Calculated properties

At the DFT-r2SCAN level, the (001) surface of Sr3Zn3Ga [P-1] (14.6 Å film) (remark: doubtful: the cell's symmetry or starting geometry may have kept it from a lower structure) shows a work function Φ of 3.40 eV.
According to DFT-r2SCAN, a film, in (001) orientation, of PdIn (about 10 Å thick, with Sn for the outermost In) has a work function Φ of 4.34 eV.
At the HISS level, Mg5Y (101) [No. 123] (6.7 Å film) shows a work function Φ of 3.49 eV.
According to HSE12s, YSc2S3 (11-20) [No. 164] (7.4 Å film) has a work function Φ of 2.88 eV.
According to DFT-HSE06, the (11-20) surface of CrNbCN [R3m] (7.6 Å film) (remark: doubtful) has a work function Φ of 3.67 eV.
According to DFT-PBEsol, the (11-20) surface of MgIr2Zn6 [R-3m] (14.6 Å film) has a work function Φ of 4.05 eV.
According to DFT-PBEsol, Au5Sn2Sb2 (010) [No. 12] (6.7 Å film) (remark: doubtful: the cells may differ in a second way, such as a distortion that only some of them made, so their differences needn't come from the stated change) has a work function Φ of 4.39 eV.
At the DFT-HSE06 level, Fe5PtPdNi3 (110) [No. 99] (5.5 Å film) shows a work function Φ of 4.54 eV.
At the MS-PBEl level, Ir3PtAl4 (110) [No. 123] (6.2 Å film) shows a work function Φ of 4.98 eV.
According to DFT-HSE06, Ti2Fe (101) [No. 139] (8.4 Å film) has a work function Φ of 3.15 eV.
At the DFT-HSE06 level, a (100) film of CoAu2Zn5 (about 8 Å thick (on the ordered crystal's own axes), with Ag for the outermost Au) (remark: doubtful) shows a work function Φ of 4.21 eV.
At the DFT-PBEsol level, ordered Ba0.5Ca0.5AgZn (11-20) [No. 164] (4.7 Å film) shows a work function Φ of 3.23 eV.